{"compound": "monoclinic Ta₂NbW₂Si₄", "space_group": "C2/m, #12", "method": "PET-OMAD-S (machine-learned potential)", "frequency of the lowest Γ-point optical mode (negative values denote imaginary frequencies) [cm⁻¹]": 70.92}
{"compound": "monoclinic Fe₃Cu₂Co₂", "space_group": "C2/m, #12", "method": "PBEsol+SOC", "density of states N(E) averaged over approximately EF ± 0.2 eV [states/eV per atom]": 0.844, "highest spin moment of any atom [μ_B]": 2.430, "largest magnitude of the atomic orbital moment μL [μ_B]": 0.081}
{"compound": "tetragonal Ag₂BiGaS₄", "space_group": "I-42m, #121", "method": "PBEsol", "average volume per atom [Å³/atom]": 23.8}
{"compound": "orthorhombic Mn₂CuAl₅", "space_group": "Amm2, #38", "method": "AM05", "density of states N(E) averaged over approximately EF ± 0.4 eV [states/eV per atom]": 0.483, "spin polarization near the Fermi level [%]": -15.05, "highest spin moment of any atom [μ_B]": 2.264}
{"compound": "cubic TaW₂Co", "space_group": "Fm-3m, #225", "method": "BEEF-vdW", "remark": "not the ground state; without LO-TO splitting", "highest optical phonon frequency at Γ [cm⁻¹]": 202}
{"compound": "SnAsS3", "space_group": "C2/m", "method": "LDA (VWN)", "directionally averaged hole effective mass (harmonic mean) [m₀]": 0.652}
{"compound": "tetragonal Pb₄SnSe₃Te₂", "space_group": "I4mm, #107", "system": "+1% biaxial strain in the (001) plane", "method": "sX-LDA", "computed energy gap [eV]": 0.54}
{"compound": "trigonal RuCoNi₂Al₆", "space_group": "P3m1, #156", "method": "PBEsol", "remark": "without LO-TO splitting", "highest optical phonon frequency at Γ [cm⁻¹]": 385}
{"compound": "trigonal HfZr₂O₆", "space_group": "P-3m1, #164", "method": "HSE06", "computed energy gap [eV]": 5.06}
{"compound": "triclinic C₁₂H₄I₄O₂S₄", "space_group": "P-1, #2", "system": "+1% biaxial strain in the (100) plane", "method": "r2SCAN+rVV10", "elastic strain energy [meV per atom]": 0.278, "mean in-plane normal stress in the tension-positive convention [GPa]": 0.238}
{"compound": "monoclinic C₂H₃AgClN", "space_group": "P2₁/m, #11", "system": "at 0.5 GPa", "method": "HSE06+D3", "average volume per atom [Å³/atom]": 13.8}
{"compound": "triclinic ordered Al₀.₂₅In₀.₂₅Ga₀.₅P₀.₂₅Sb₀.₇₅", "space_group": "P1, #1", "system": "P1 order with 83% unlike pairs", "method": "PET-MAD-S 1.6 (machine-learned potential)", "polycrystalline longitudinal sound velocity [km s⁻¹]": 4.200, "polycrystalline transverse sound velocity [km s⁻¹]": 2.355, "elastic Debye temperature θD [K]": 256.5}
{"compound": "monoclinic C₂H₄Bi₄", "space_group": "Cc, #9", "method": "HSE06+D3(BJ)", "computed smallest valence-to-conduction band gap at the same k-point [eV]": 1.014, "directionally averaged hole effective mass (harmonic mean) [m₀]": 0.957}
{"compound": "Ti4Mo3", "space_group": "Cm", "system": "+2% biaxial strain in the (010) plane, other dimensions held", "method": "HSE06", "density of states N(E) averaged over approximately EF ± 0.2 eV [states/eV per atom]": 0.764, "elastic strain energy [meV per atom]": 14.66, "mean in-plane normal stress in the tension-positive convention [GPa]": 6.897}
{"compound": "FeSbO4", "space_group": "I41md", "method": "PBEsol", "average volume per atom [Å³/atom]": 10.8}
{"compound": "Sc4RhNi2Zn", "space_group": "R-3m", "method": "r²SCAN", "a [Å]": 4.535, "c lattice constant [Å]": 22.33, "theoretical density [g/cm^3]": 5.832, "average nearest-neighbour interatomic distance [Å]": 2.746}